Calculations on the reaction AlH(acac)* → AlH* + acac* on Al/Cu-terminated θ-CuAl2(101) (acac: acetylacetonate) with rev-vdW-DF2 (remark: this method puts whole depositions too far uphill) yield a reaction energy with each species adsorbed separately of 0.79 eV.
Calculations on AlH2Cl* → AlHCl* + H* on η2-CuAl(001) (Al/Cu-terminated, axis convention b < c < a) with optB88-vdW//rev-vdW-DF2 (remark: this method puts whole depositions too far uphill) yield a reaction energy with each species adsorbed separately of 0.11 eV.
Calculations on the ligand transfer F* + SiI(CH3)3 → I* + SiF(CH3)3, which hands I to the added Al atom (originally bonded to 5 F) on α-AlF3(01-12) with an added AlF3 monomer (1.92 nm^2 surface supercell) with HSE06-D3(BJ)//r²SCAN+rVV10 (remark: not checked against measurements; the product has a lower form) yield an overall reaction energy, separated reactants to separated products of 0.81 eV and an E_des of the gaseous product of 1.47 eV.
Calculations on the Si2H6* → 2 SiH3* reaction on the mixed nickel/silicon-terminated NiSi(111) carrying 2.6 PF3 nm⁻² (cell cross-section 1.16 nm^2) with RPBE//rev-vdW-DF2 (remark: not checked against measurements) yield a reaction energy with each species adsorbed separately of -1.11 eV.
Calculations on SiCl3CH3* → CH3* + SiCl3* on the Si/Ti-terminated C54-TiSi2(131) surface, indexed with a < b < c with rev-vdW-DF2 (remark: not checked against measurements) yield a reaction energy with each species adsorbed separately of -1.02 eV.
Calculations on the formation of 2 NH2* from N2H4* on Ru(0001) at a precoverage of 5.9 CH3 nm⁻² (cell cross-section 1.02 nm^2) with r²SCAN+rVV10//rev-vdW-DF2 (remark: not checked against measurements) yield a reaction energy with each species adsorbed separately of -1.60 eV.
With r²SCAN+rVV10, we obtain for the reaction Si-Si + H2 → Si-H + H-Si of one molecule with one Si-Si bond in amorphous SiOₓ with x = 1.75 (modelled as Si40O70) (at one 2.33 Å bond picked for a low transition state and as typical, with the attacked Si bonded to 3 O and 1 Si, and the leaving Si to 2 O and 2 Si at angles of 103°, 113° and 114° to the bond) (remark: this method missed its lab check on reaction energies; the glass is a bond-switching model) a ΔE_rxn (vs. free molecule + empty glass, negative = favourable) of 0.46 eV.
With r²SCAN+rVV10//rev-vdW-DF2, we obtain for the reaction Al(CH3CH(CH2)CH3)(MeCp)* → Al(CH3CH(CH2)CH3)* + (MeCp)* on Al/Sc-terminated Al3Sc(111) (remark: this method puts whole depositions too far uphill) a reaction energy with each species adsorbed separately of -0.97 eV.